Computed values

A vacancy on Si's site in 4H-SiC in P6₃mc (4H structure, h site of the Si sublattice, defect charge +2, 1 × 10^20 defects per cm³, scattering by free carriers omitted, mean over directions) was studied in HSE06 (partly with r²SCAN force constants) + T-matrix and Boltzmann transport (remark: the same calculation in r2SCAN missed its lab check on dopants that give free carriers; the defect's scattering is probably a little low; the change in the bonds probably reaches beyond the atoms calculated; from a small supercell, whose images affect the defect strongly; a lower structure may have been missed; this charge state may not be the stable one), where its relative lowering of the 300 K lattice thermal conductivity equals 71 % and its increase in thermal resistivity at room temperature equals 5.3 m K/kW.